DFT results

Within ωB97X-D3(BJ), gaseous GeCl3(OiPr)⁻ (doublet, anion of: trichloro(isopropoxy)germane) is found to have a largest Cl-Ge-O angle of 102 degrees.